ordered In$_{0.5}$Al$_{0.5}$Sb (No. 115), point defect Sb$_{i}$; HSE (remark: further charges may be stable); (+3/+1) charge transition level above the VBM 0.04 eV; (+3/+1) charge transition level below the CBM 1.22 eV; (+1/0) charge transition level above the VBM 0.58 eV; (+1/0) charge transition level below the CBM 0.68 eV; (0/−1) charge transition level above the VBM 0.75 eV; (0/−1) charge transition level below the CBM 0.51 eV
Sc2TeSe (R3m), (01-12) surface, ending in Te over Sc; r²SCAN; WF 3.82 eV